Calculated properties

DFT-PBEsol gives the (11-20) hexagonal Pt2SnBi surface (P-6m2, no. 187) (4.2 Å thin film) a specific surface energy of 0.7 J m⁻². hybrid DFT (HSE06) predicts that the (110) surface of MgHgTe2 (I-42d) (9.1 Å film) has a specific surface energy of 0.2 J m⁻². r2SCAN+SOC gives the (1 1 1) cubic TaH2 surface (Fm-3m, no. 225) (20.8 Å thin film) a specific surface energy of 1.0 J m⁻². hybrid DFT (HSE06) predicts that the (1 0 1) tetragonal Ti5AlPb2 surface (I4/mcm, no. 140) (4.6 Å thin film) (remark: doubtful: it includes the strain energy of another functional's geometry) has a specific surface energy of 1.5 J m⁻². hybrid DFT (HSE06) gives the (010) surface of Ta4NbGe3 (I4/mcm) (10.1 Å film) (remark: doubtful: it includes the strain energy of another functional's geometry) a specific surface energy of 2.7 J m⁻². DFT (r2SCAN) predicts that the (1 0 0) orthorhombic Sc2Si3 surface (Fdd2, no. 43) (9.0 Å thin film) has a specific surface energy of 1.2 J m⁻². r2SCAN+SOC predicts that the (11-20) surface of ScZr2Rh4Zn (R-3m) (11.2 Å film) (remark: doubtful: it includes the strain energy of another functional's geometry) has a specific surface energy of 1.7 J m⁻². HISS gives the (0 1 0) monoclinic In3Ga2P3Sb2 surface (Cm, no. 8) (4.2 Å thin film) (remark: doubtful: it includes the strain energy of another functional's geometry) a specific surface energy of 0.5 J m⁻². r2SCAN+rVV10+SOC gives the (1 1 0) tetragonal TaW5Mo4 surface (P4/mmm, no. 123) (6.7 Å thin film) (remark: doubtful: it includes the strain energy of another functional's geometry) a specific surface energy of 3.7 J m⁻². DFT (r2SCAN) gives the (1 0 0) tetragonal TiRh2Si surface (I4/mmm, no. 139) (3.9 Å thin film) a specific surface energy of 2.2 J m⁻². DFT (r2SCAN) predicts that the (1 1 0) tetragonal Ir5ZnAl4 surface (P4/mmm, no. 123) (8.4 Å thin film) has a specific surface energy of 2.3 J m⁻². DFT-PBEsol predicts that the (1 0 0) tetragonal Zr2Rh2Au surface (P4/mbm, no. 127) (3.7 Å thin film) has a specific surface energy of 2.0 J m⁻². DFT (LDA) predicts that the (11-20) hexagonal NaGeP surface (P6_3mc, no. 186) (10.9 Å thin film) (remark: doubtful: it includes the strain energy of another functional's geometry) has a specific surface energy of 0.9 J m⁻². EAM (force field) predicts that the (110) surface of CoPt5Ni4 (P4/mmm) (3.8 Å film) has a specific surface energy of 2.6 J m⁻². DFT-PBEsol predicts that the (11-20) surface of KIrF6 (R-3m) (7.6 Å film) has a specific surface energy of 0.1 J m⁻². DFT (r2SCAN) gives the (1 0 0) tetragonal BaAl2S4 surface (P4/nbm, no. 125) (3.8 Å thin film) a specific surface energy of 0.3 J m⁻². MEAM (force field) predicts that the (10-10) rhombohedral CoNi3 surface (R-3m, no. 166) (6.4 Å thin film) has a specific surface energy of 1.9 J m⁻². DFT-PBEsol predicts that the (0 0 1) orthorhombic BiF2Cl surface (Cmcm, no. 63) (7.2 Å thin film) has a specific surface energy of 0.3 J m⁻². DFT (r2SCAN) gives the (010) surface of Pb3S2Se (P21/m) (6.3 Å film) a specific surface energy of 0.5 J m⁻². DFT (r2SCAN) predicts that the (0 1 0) monoclinic La3Ni4Si2 surface (C2/m, no. 12) (6.0 Å thin film) has a specific surface energy of 1.4 J m⁻². DFT (r2SCAN) predicts that the (010) surface of TiMo3 (Cmmm) (4.5 Å film) has a specific surface energy of 2.7 J m⁻². DFT-PBEsol gives the (10-10) surface of ScPd4Ga2Al (R-3m) (3.8 Å film) a specific surface energy of 1.5 J m⁻². DFT-PBEsol gives the (10-10) surface of PtB (P-3m1) (8.0 Å film) a specific surface energy of 1.8 J m⁻². DFT-PBEsol predicts that the (11-20) surface of GaAl5 (P-6m2) (5.7 Å film) has a specific surface energy of 1.0 J m⁻². DFT-PBEsol predicts that the (11-20) rhombohedral NaLi4NBr2 surface (R-3m, no. 166) (3.8 Å thin film) has a specific surface energy of 0.3 J m⁻². WC gives the (1 0 1) tetragonal Zr4PtSi surface (P4/mcc, no. 124) (8.3 Å thin film) (remark: doubtful: it includes the strain energy of another functional's geometry) a specific surface energy of 2.1 J m⁻². DFT (r2SCAN) gives the (1 0 1) tetragonal Ru2ZnAl3 surface (P4/mmm, no. 123) (11.7 Å thin film) a specific surface energy of 2.4 J m⁻². DFT-PBEsol gives the (1 0 0) tetragonal Nb2Fe surface (I4/mmm, no. 139) (4.7 Å thin film) a specific surface energy of 2.7 J m⁻². DFT (r2SCAN) gives the (1 0 0) tetragonal CsNa2TaS4 surface (I-42m, no. 121) (10.8 Å thin film) a specific surface energy of 0.3 J m⁻². PBEsol+SOC predicts that the (0 0 1) tetragonal ScMnGe surface (I4/mmm, no. 139) (13.4 Å thin film) has a specific surface energy of 1.0 J m⁻². DFT-PBEsol gives the (1 1 0) tetragonal ZrCd surface (P4/nmm, no. 129) (4.3 Å thin film) a specific surface energy of 1.4 J m⁻². N12 predicts that the (10-10) hexagonal Y2Ni3Cu surface (P6_3/mmc, no. 194) (13.2 Å thin film) (remark: doubtful: it includes the strain energy of another functional's geometry) has a specific surface energy of 1.5 J m⁻².